First-principles data

crystal	symmetry	system	theory	remark	defect formation energy of dissolved Ir, chemical potentials fixed by bulk Ir and bulk Ru [eV]
Ru2Al3	I4/mmm	Ir on Ru's site	DFT-r2SCAN	not checked against measurements	-0.75